Crystal & Method & Remark & Surface reaction energy ΔE, each adsorbate in its own cell [eV] \\
\hline
decomposition of adsorbed RuH(PF2)2(PF3) to adsorbed RuH(PF2)2 and adsorbed PF3 on the Ru(0001) surface & RPBE//rev-vdW-DF2 & this method puts whole depositions too far uphill & 0.20 \\
the reaction Mo(EtCp)* → Mo(cyclo[C(CHCH3)CHCHCHCH])* + H* on Mo(110) & r2SCAN+rVV10//rev-vdW-DF2 & this method puts whole depositions too far uphill & -0.76 \\